compound & symmetry & case & theory & remark & γ_surf [J m⁻²] \\
\hline
Mo2B & Fddd, no. 70 & (101)-oriented surface & r²SCAN & - & 3.15 \\
CaIn2SbAs & P-3m1 & (01-11) surface & r2SCAN+rVV10 & perhaps lowered by a distortion & 0.75 \\